formula	symmetry	system	method	remark	result
clean (0001) facet of Co	-	MoO2Cl2 adsorbed on a full inhibitor layer of (dimethylamino)trimethylsilane (bound by SiMe3(NMe2) → SiC5H14N* + ½ H2; 2.0 per nm²), less one molecule per cell,, lateral cell area 1.47 nm², under 10 Pa of gas	transition-state theory on optB88-vdW//r2SCAN+rVV10	not checked against measurements; with estimated vibrations	log10 of the equilibrium fractional coverage by the intact molecule at 400 °C, ignoring reactions 0.0
gas-phase dissociative ionization e⁻ + NHEt → C2H5 + NH⁺ + 2 e⁻	-	parent molecule: ethylaminyl radical	PBE0-D3(BJ)//ωB97X-D3(BJ)	not checked against measurements; a ground state's spin is unsure	thermodynamic energy threshold E$_{thr}$ at 0 K 17.04 eV
monoclinic HfO$_2$(-111) hydroxylated to 2.3 OH/nm² at terminal sites and 2.3 OH/nm² at bridging sites	-	reaction O-H* + HfCl4 → O-HfCl3* + HCl, lateral cell area 1.31 nm², under 10 Pa of gas	transition-state theory on r2SCAN+rVV10	this method missed its lab check on sticking probabilities; the saddle may be that of another motion; with estimated vibrations	Arrhenius activation energy for reaction from the adsorbed state (250 °C) 0.52 eV; lg(A/s⁻¹) for the forward reaction of the adsorbed reactant, T = 250 °C 12.4; log10 k$_{fwd}$ (k$_{fwd}$ in s⁻¹, adsorbed reactant) at 250 °C 7.4; base-10 logarithm of the reverse rate coefficient in s⁻¹ at 250 °C 12.7; log10 of the fraction of impinging molecules that react at 250 °C 0.0
Ru(0001) surface with a 1/4 ML p(2×2) oxygen adlayer in hcp hollow sites	-	O atom (bonded to C, and to 2 Ru of the surface) of intact adsorbed HCHO, areal coverage of 0.99 per square nanometer	r2SCAN on r2SCAN+rVV10 geometries	-	ground-state Bader charge of O -0.96 e; final-state partial charge on O from Bader analysis, including the charge of the core hole -0.68 e; adsorbate Bader electron gain in the core-hole state (overstates charge transfer) 0.77
clean (110) facet of Mo	-	reaction C7H5O* + H2 → benzaldehyde + H* at a full inhibitor layer of benzaldehyde (bound by benzaldehyde → C7H5O* + ½ H2; 2.0 per nm²), lateral cell area 1.54 nm², under 10 Pa of gas	transition-state theory on optB88-vdW//r2SCAN+rVV10	r2SCAN+rVV10 missed its lab check on layers' densities and losses	E$_a$,des of the gaseous product at 250 °C (Arrhenius) 3.41 eV; log10(k$_{des}$/s⁻¹) of the gaseous product at 250 °C -13.2
combined attack of HF and H$_3$O⁺ on a Ge(OH)F$_2$-OGe(OH)$_3$ cluster representing GeO$_2$ with Ge–O bond rupture in aqueous medium	-	associative mechanism, 3 additional explicit waters, preformed etchant complex at 1 mol/L	LC-ωPBE-D3(BJ)/SMD//B3LYP-D4	this method missed its lab check	ΔG of the reactant complex vs. separated reactants (25 °C) 28.2 kJ/mol; Gibbs free energy of the first intermediate (adduct) relative to the separated reactants at 25 °C -3.5 kJ/mol; G(TS2) − ΣG(isolated reactants) for the Ge–O bond-forming step at 25 °C 19.5 kJ/mol; relative Gibbs energy of the adduct INT2 (25 °C, separated reactants as zero) -5.1 kJ/mol; free energy of adduct intermediate IM3 with respect to the isolated reactants at 25 °C -10.2 kJ/mol; free energy of the fourth transition state (Ge–O bond breaking with hydrogen transfer) with respect to the isolated reactants at 25 °C 18.7 kJ/mol
gaseous AsBr3	-	name: arsenic tribromide	ωB97M-V//ωB97X-D3(BJ)	-	Br 4p character of the vertically ionized orbital 68 %; As 4p character of the vertically ionized orbital 19 %; As 4s character of the vertically ionized orbital 12 %; r$_{rms}$ (ionized orbital, vertical ionization) 2.2 Å
WCl6 adsorbed on bare Rh(111)	-	coverage 1.01 per nm², reacted: split into WCl5 (on Rh) and Cl (on Rh), 1 W-Cl bond opened	r2SCAN+rVV10	this method missed its lab check; other products may be lower	reactive adsorption energy relative to the gas-phase molecule (negative = exothermic) -5.53 eV
oxygen interstitial (O_i) in amorphous In-Ga oxide with In:Ga = 1:2	-	site where the 0 charge state forms a peroxide anion, each O coordinated to two Ga, at 1.90 and 2.05 Å for one O and 1.97 and 2.01 Å for the other	HISS	a learned potential made the glass; not checked against measurements, and a related check on crystals missed; one site in one model; includes a lasting rearrangement of the glass	trap depth E$_c$ − E$_t$ (0/-2) 1.90 eV; trap level E$_t$ − E$_v$ (0/-2) 2.11 eV
OsSi	Pm-3m	interstitial Si	DFT-PBEsol	not checked against measurements	E$_f$,eff (300 °C, stoichiometric composition) 6.74 eV
4H-SiC	-	S$_\text{Si}$ center, 4H polytype, charge -2, on the Si site with 4 C at 1.88 to 1.89 Å, atom: S with 3 C at 1.86 to 2.33 Å, part of the defect	DFT-r2SCAN	-	ground-state Bader charge of S 0.03 e
In-doped layered hexagonal AlN (16.7% of cation sites, layers held flat)	-	Al$_{40}$In$_8$N$_{48}$ SQS supercell, one configuration, coherent with wurtzite (0001) at -2% biaxial strain	r2SCAN+rVV10	-	Al effective coordination number 3.2; mean bond length around Al 1.781 Å; In effective coordination number 3.3; mean bond length around In 1.999 Å; N effective coordination number 3.1; mean bond length around N 1.798 Å